crystal & symmetry & case & method & remark & total magnetic moment per cell [Bohr magnetons] & largest local magnetic moment (spin contribution) [Bohr magnetons] \\
\hline
AgAlTe2 & I-42d & Y substituting for Ag, 1 in 10 & SCAN+rVV10 & doubtful: the moment doesn't fit the electron count, so bands are partly filled on this k-mesh & 1.75 & 0.548 \\